## polar o-Hf0.5Zr0.5O2 co-doped on the cation sublattice with Ba (3.12%) and W (3.12%), stress-free, Hf15Zr15BaWO64 SQS supercell, one configuration
r²SCAN+rVV10 results
⟨Z*⟩ of Ba: 2.93 e
⟨Z*⟩ of Hf: 5.28 e
⟨Z*⟩ of Zr: 5.34 e
⟨Z*⟩ of W: 6.67 e
⟨Z*⟩ of O: -2.64 e